Computed values

[DFT (PBEsol)] Y2Ir6B in Fm-3m, #225, -1% biaxial strain parallel to (001): N(E) within ~0.2 eV of E_F = 0.447 states/eV per atom, E(ε) − E(0) = 4.055 meV/atom, mean in-plane stress (negative in compression) = -4.425 GPa
[r²SCAN+D3(BJ)] C18H12N2O2 in C2, #5, at 2 GPa (remark: without LO-TO splitting): highest phonon wavenumber at q = 0 (without LO–TO splitting) = 3265 cm⁻¹
[MS-PBEl] MnCo2Ge in Fm-3m, #225: average volume per atom = 11 A^3/atom
[MACE-MPA-0 (machine-learned potential)] RuCoAl in Cmcm, #63: average volume per atom = 13 A^3/atom